First-principles data

When O interstitial near the amorphous HfO₂/amorphous In₂O₃ interface (z = 3.4 Å into a-HfO₂ (z = 0 at interface 2), bonding neighbors: q = 0, 3 Hf + 1 O, and q = -2, 3 Hf) is calculated with r2SCAN (remark: one site in one model; shallow levels aren't counted), the stable charge across the gap of amorphous In2O3 is 0.00 e.